{"formula": "a-InGaZnO (In:Ga:Zn = 2:3:1)", "case": "Zn atom (neighbours O at 1.92, 1.93, 1.98 and 2.08 Å; nearest metal Ga at 2.84 Å), pristine structure from quench run 6", "xc": "LAK ΔSCF on r2SCAN geometries", "remark": "not checked against measurements; a learned potential made the glass", "core-level Zn 2p binding-energy shift (relative to its element's mean in the defect-free film) [eV]": 0.19}
{"formula": "threefold-coordinated Si atom (C_3≡Si•) near the interface of SiO2 on polar 4H-SiC faces", "case": "0.8 Å into the 4H-SiC from interface 1, the Si face, (0001), of 4H-SiC against SiO2, total charge 0, reaction: Si• + H2S → Si-SH + H", "xc": "r²SCAN", "remark": "one path at one site in one model; the end is hardly a minimum; not checked against measurements", "energy of the final state relative to the neutral dangling bond alone and H2S in the gas [eV]": 2.20}
{"formula": "Σ3 (112)[1-10] symmetric tilt CSL boundary in CsCl-type IrAl with Al substituted by Co", "case": "solute on the roomiest Al site, 0.88 nm² of boundary per solute atom", "xc": "r²SCAN", "remark": "not checked against measurements", "segregation energy from a substitutional site in bulk IrAl (negative if bound) [eV]": 0.39}
{"formula": "aqueous cleavage of the Si-Si bond of SiF-Si at a corner of a ten-atom cage cut from silicon and capped with H, as on a (111) face (a cluster model of silicon) by acid hydrolysis with H3O⁺", "case": "3 added explicit waters, c(etchant) = 1 mol/L, along the associative path", "xc": "ωB97M-V/SMD//B3LYP-D4", "remark": "this method missed its lab check; no saddle was found, so a constrained structure stands in for it; probably too high, as the hydronium must stay beside the bond", "Gibbs energy of the second transition state relative to the separated reactants (Si-Si breaks and H transfer, 25 °C) [kJ/mol]": 165.0}
{"formula": "[Cd(C2H3N3)2(H2O)4]²⁺ in aqueous solution", "case": "octahedral, singlet, ligand bound by 2 ring N, protonated at ring N ×2; ligand, in any protonation state: 1,2,4-triazole", "xc": "B3LYP-D4/C-PCM with 12 explicit outer waters", "mean bond length from Cd to the ligand's ring N [Å]": 2.313, "mean bond length from Cd to water [Å]": 2.378, "number of hydrogen bonds donated to the outer waters": 9, "number of hydrogen bonds accepted from the outer waters": 5}
{"formula": "c-BAs", "case": "Mn hopping between interstitial positions, path: the lowest for long-range travel, charge 0", "xc": "HSE", "remark": "not checked against measurements", "lowest principal value of the saddle's elastic dipole less the ground state's orientation average (positive if it expands the crystal) [eV]": -3.5, "middle principal value of the saddle's elastic dipole less the ground state's orientation average (positive if it expands the crystal) [eV]": 2.9, "highest principal value of the saddle's elastic dipole less the ground state's orientation average (positive if it expands the crystal) [eV]": 14.0}
{"formula": "bare wz-ZnO(10-10)", "case": "recoil ejection of Zn from the surface, θ = 25° from the outward normal, φ random over open azimuths, Zn with 3 Zn-O surface bonds sitting 0.34 Å beneath the highest atom, 1.34 nm² cell, T = 0 K", "xc": "r2SCAN+rVV10 on r2SCAN geometries", "remark": "not checked against measurements", "frozen-atom removal energy (to take neutral Zn far away with every atom frozen) [eV]": 6.67}
{"formula": "amorphous phase of GeO2", "case": "reaction Ge-O + HCl → Ge-Cl + H-O of one molecule with one Ge-O bond, in the final state of the reaction at Ge in 4-fold O coordination, cleaving a typical 1.74 Å bond to O that linked 2 Ge at an angle of 127°", "xc": "r2SCAN+rVV10", "remark": "a learned potential made the glass; the attacked bond doesn't fully break", "Bader charge of the attacked Ge [e]": 2.43, "Bader charge of the leaving O [e]": -1.26, "Bader charge of the molecule's Cl [e]": -0.57, "Bader charge of the transferred H [e]": 0.67}